{"compound": "tetragonal Ag2CdGeO4", "space_group": "I-4", "method": "r2SCAN", "volume [Å3/atom]": 13.9}
{"compound": "tetragonal ordered Ta2.5Nb2.5Mo", "space_group": "P4/mmm", "method": "Meep, on r2SCAN", "dense-line contrast of the mask [%]": 90.9, "mask ΔBF between two pitches [nm]": 13.0}
{"compound": "BeHfTe", "space_group": "Cmcm", "method": "r2SCAN", "volume [Å3/atom]": 20.7}
{"compound": "monoclinic CuIIn2Se3 (201) surface", "space_group": "Cm", "method": "r2SCAN", "surface energy γ [J m⁻²]": 0.36}
{"compound": "ScAlO3", "space_group": "P63cm", "method": "r2SCAN", "largest principal value of the r2SCAN BTE lattice thermal conductivity tensor at 300 K [W m⁻¹ K⁻¹]": 18.08, "r2SCAN gain in phonon thermal conductivity at 300 K with all elements monoisotopic [%]": 1.13}
{"compound": "tetragonal BeMo2", "space_group": "I4/mcm", "method": "r2SCAN", "ΔE_f [eV atom⁻¹]": -0.09}
{"compound": "orthorhombic AuCs3Ge4 (010) surface", "space_group": "Pmmn", "method": "r2SCAN", "surface energy γ [J m⁻²]": 0.21}
{"compound": "L12 FePt3", "space_group": "Pm-3m", "method": "r2SCAN", "modulus of rigidity (G) [GPa]": 96, "elastic modulus (E) [GPa]": 255}
{"compound": "SnV3O9", "space_group": "P-1", "system": "element: V", "method": "PBEsol+U+V (U and V by linear response)", "energy gap at the PBEsol+U+V level [eV]": 3.43}
{"compound": "triclinic As16S17", "space_group": "P1", "method": "r2SCAN+rVV10", "bulk elastic modulus [GPa]": 11}
{"compound": "Ruddlesden-Popper Fe2O6Sr3", "method": "r2SCAN+U", "ΔE_f [eV atom⁻¹]": -2.55, "experimental value": "formation enthalpy = -684.6 kcal/mol (298 K)"}
{"compound": "orthorhombic Fe11VY", "space_group": "Imm2", "method": "r2SCAN", "volume [Å3/atom]": 13.3}
{"compound": "tetragonal Hf4MgN5", "space_group": "I4/m", "method": "PBEsol", "bulk elastic modulus [GPa]": 259}
{"compound": "normal spinel Mg2TiO4", "space_group": "Fd-3m", "method": "r2SCAN+U", "total magnetic moment per atom [μB per atom]": 0.00}
{"compound": "hexagonal C3GaNb4", "space_group": "P6_3/mmc", "method": "r2SCAN+rVV10", "total magnetic moment per atom [μB per atom]": 0.00}
{"compound": "La2W3O12", "space_group": "C2/c", "method": "r2SCAN", "percentage of the positive CTE contribution offset by negative-Grüneisen modes at 300 K (r2SCAN) [%]": 12, "mean linear thermal expansion coefficient at 300 K within the full quasi-harmonic approximation (r2SCAN) [ppm/K]": 6.5, "highest linear thermal expansivity over all directions at 300 K from r2SCAN [ppm/K]": 9.4, "lowest linear thermal expansion coefficient in any direction at 300 K (r2SCAN) [ppm/K]": 0.9, "r2SCAN linear CTE along the least expanding axis at 300 K [ppm/K]": 0.9}
{"compound": "monoclinic SbSc5Te5", "space_group": "C2/m", "method": "r2SCAN", "volume [Å3/atom]": 27.4}
{"compound": "TbAl2", "space_group": "Fd-3m", "method": "phonons alone in r2SCAN, at 300 K", "electron mean free path λ at 300 K (r2SCAN) [nm]": 5.4}
{"compound": "Ba3Zr2O7", "space_group": "I4/mmm", "method": "r2SCAN", "mass density [g/cm^3]": 6.08, "energy relative to competing phases [meV per atom]": -1, "E_coh [eV atom⁻¹]": 6.59}
{"compound": "rhombohedral AsSSc2", "space_group": "R-3m", "system": "spin-orbit: if heavy", "method": "r2SCAN", "ρ_ph(300 K) along the best-conducting direction (r2SCAN, SOC-corrected where applicable) [uOhm cm]": 17.14, "r2SCAN electrical resistivity anisotropy ratio (max/min, including any SOC correction)": 1.10, "ρ_ph(77 K) from Ziman's formula (r2SCAN, with any SOC correction) [uOhm cm]": 1.93, "(1/ρ)(dρ/dT) of the phonon-limited resistivity at 300 K in r2SCAN with any SOC correction [% per K]": 0.384, "electron momentum relaxation time at 300 K (Drude model) [fs]": 11.0, "r2SCAN plasma frequency [eV]": 4.93}
{"compound": "tetragonal Ba2In7Zn", "space_group": "P-4m2", "method": "r2SCAN+rVV10", "volume [Å3/atom]": 28.5}
{"compound": "hexagonal lanthanum oxysulfide", "method": "phonons at Γ and the response to a field (r2SCAN)", "static dielectric constant used in AMSET": 16.1, "effective phonon energy for polar optical scattering [meV]": 54}
{"compound": "RhAs2", "space_group": "P-1", "method": "r2SCAN+D4", "volume [Å3/atom]": 18.2}
{"compound": "ZnNi9O10", "space_group": "P-1", "method": "Meep, on r2SCAN+U with the gap of HSE06", "wire-grid polarizer extinction ratio at 248 nm [dB]": 8.7, "TM transmittance of the wire-grid polarizer at 248 nm [%]": 61}